formula, system, functional, result
gaseous SiF3(OSiH3), -, PBE0-D3(BJ), "coordination bond length Si-F, central atom to ligand 1.570 Å; coordination bond length Si-O, central atom to ligand 1.584 Å; partial charge on the central Si from IAO population analysis 2.08 e; q_Bader(Si), central atom 3.34 e"
gaseous SiF3(SH)⁺, "doublet, cation of: trifluoro(sulfanyl)silane", ωB97X-D3(BJ), r(Si-F) (center to ligand) 1.549 Å; Si–S separation 2.258 Å; F–Si–F angle 115 deg; angle F-Si-S 103 deg
gaseous SiF3(OCH2CF3), -, PBE0-D3(BJ), "coordination bond length Si-F, central atom to ligand 1.565 Å; coordination bond length Si-O, central atom to ligand 1.606 Å; partial charge on the central Si from IAO population analysis 2.08 e; q_Bader(Si), central atom 3.33 e"
gas-phase TaF5···SiH2Cl2 adduct formed prior to ligand exchange to TaClF4 and SiH2ClF, singlet, ωB97X-D3(BJ), separation of the silicon and fluorine atoms between which the reaction forms a bond 2.77 Å; Mayer bond order (MBO) of the Si–F bond created during the reaction 0.05
gaseous SiF3(OtBu), name: (tert-butoxy)trifluorosilane, ωB97X-D3(BJ), r(Si-F) (center to ligand) 1.583 Å; Si–O separation 1.594 Å; min ∠F-Si-F 106 deg; largest fluorine–silicon–fluorine bond angle 108 deg; minimum F-Si-O angle 109 deg; θ_max(F–Si–O) 113 deg
first transition state in the aqueous cleavage of the Si-F bond of Si(OSiH3)2(OH)-F (a cluster model of fluorinated SiO2) by water (helped by HF), "3 further explicit waters, etchant at 1 mol/L, associative path; at this point: Si-O forms", B3LYP-D4/C-PCM, distance between the central Si and the leaving F 1.648 Å; magnitude of the imaginary frequency ν‡ 155 cm^-1; Si-O distance (forming bond) 2.312 Å; bond angle between the attacking and departing groups 178 deg
gas-phase ligand-exchange TS for GaF3 + Si2H6 → GaHF2 + SiH3SiH2F, singlet path, ωB97X-D3(BJ), Si-F distance (forming bond) 1.96 Å; Mayer's bond order for the nascent silicon-fluorine bond 0.47
product-side complex on the gas-phase ligand-exchange pathway from TaF5 + SiH2I2 to TaF4I + SiH2FI, singlet, ωB97X-D3(BJ), separation of the silicon and fluorine atoms between which the reaction forms a bond 1.66 Å; Mayer bond order (MBO) of the Si–F bond created during the reaction 0.84